Calculations on conduction electrons in Zn3(AsO4)2 (P21/c) with HSE06+SOC yield a maximum S²σ/τ at 300 K of 2.5 ×10¹⁰ W/(m K² s), a maximum S²σ/τ at 600 K of 7.0 ×10¹⁰ W/(m K² s) and a maximum S²σ/τ at 900 K of 13 ×10¹⁰ W/(m K² s).

Calculations on Sc(H2PO4)3 (R3c) with DFT (r2SCAN) yield a root-mean-square displacement of Sc along one axis at 0 K of 0.042 Å, a root-mean-square displacement of H along one axis at 0 K of 0.144 Å, a root-mean-square displacement of P along one axis at 0 K of 0.048 Å and a root-mean-square displacement of O along one axis at 0 K of 0.073 Å.